First-principles data

With transition-state theory on r2SCAN+rVV10 (no better than guessing on published processes), we obtain for the initial uptake of MoOCl4 with no inhibitor on H-terminated Si(100)-(2×1) (one H per dimer atom) vs. a-SiO2 (4.1 OH/nm²) (precursor at 10 Pa) (remark: this method missed its lab check on sticking probabilities; first steps on ideal surfaces, not a film's selectivity; one patch of a glass that a learned potential made; the limits are for a further step that takes 1 s or no time; the slab has a lower form; this approach missed its lab check on selectivity; uptake on H-terminated Si is rough) a lower-limit uptake-rate ratio of hydrogen-passivated silicon to SiO2 at 250 °C (log10 scale) of -5.3, a lower-limit uptake-rate ratio of hydrogen-passivated silicon to SiO2 at 400 °C (log10 scale) of -4.0, a lower-limit uptake-rate ratio of hydrogen-passivated silicon to SiO2 at 550 °C (log10 scale) of -4.2, a log₁₀ of the H-terminated Si to SiO2 uptake-rate ratio at 250 °C (upper limit) of -3.3, a log₁₀ of the H-terminated Si to SiO2 uptake-rate ratio at 400 °C (upper limit) of -2.6 and a log₁₀ of the H-terminated Si to SiO2 uptake-rate ratio at 550 °C (upper limit) of -2.1.